[r2SCAN] a-InGaZnO (In:Ga:Zn = 1:4:1), O atom (bonded to 2 Ga and 1 Zn; 2.82 Å from the defect) at interstitial H (charge +1; as a hydroxyl; nearest metals Ga at 2.3 Å, Zn at 2.5 Å, Ga at 2.5 Å, Ga at 2.5 Å and Zn at 2.8 Å) (remark: not checked against measurements; a learned potential made the glass; without the cell's charged background, about 0.2 eV higher per unit of positive charge; with the core hole its sign may differ): initial-state O 1s binding-energy shift (relative to its element's mean in the defect-free film) = -0.17 eV, initial-state O 1s binding-energy shift (relative to the same atom without the defect) = 0.25 eV
[r²SCAN+rVV10+SOC] intralayer Se interstitial in free-standing monolayer 2H-WSe2 (remark: the same atoms are lower as another defect; such values missed their lab check): transition level above valence band (+2/+1) = -0.51 eV, transition level below conduction band (+2/+1) = 1.93 eV, transition level relative to the vacuum level (+2/+1) = -5.60 eV, transition level above valence band (+1/0) = 0.35 eV, transition level below conduction band (+1/0) = 1.06 eV, transition level relative to the vacuum level (+1/0) = -4.74 eV